{"formula": "O vacancy with added N near the amorphous HfO2/amorphous InGa3Zn2O8 interface", "case": "depth in a-InGa3Zn2O8 = 2.5 Å, relative to interface 1", "xc": "HSE06", "remark": "one site in one model; shallow levels aren't counted; includes a wider rearrangement of the stack; its depth differs with its charge", "equilibrium trap charge state with E_F at E_v of a-InGa3Zn2O8 [e]": 4, "equilibrium defect charge in the n-type limit, E_F = E_C of amorphous InGa3Zn2O8 [e]": -1}